formula; space group; theory; remark; energy of mixing from MoRu2Ni2 and WRu2Ni2 in the I4mm structure [meV/atom]
ordered Mo₀.₅W₀.₅Ru₂Ni₂; Amm2; MS2; doubtful: it includes the strain energy of another functional's geometry; -0.016